Computed values

PET-MAD-S 1.6 (machine-learned potential) run on SnPb₄S₄Se [#12], neutral interstitial H atom (Hᵢ), 30-atom supercell, referenced to the pure elements finished: E_form = 1.22 eV
SCAN+rVV10 run on ordered Sc₀.₂₅Ga₀.₅Al₀.₂₅N [#65], neutral Sc vacancy (VSc), 32-atom supercell, referenced to the pure elements (remark: doubtful: it includes the strain energy of another functional's geometry) finished: E_form = 9.02 eV
PBEsol run on SnPdRhHf [#216], neutral Pd vacancy (VPd), 32-atom supercell, referenced to the pure elements finished: E_form = 0.82 eV
r2SCAN run on TaZr₅Ge₄ [#83], neutral Zr vacancy (VZr) (6-fold site), 30-atom supercell, referenced to the pure elements finished: E_form = 3.88 eV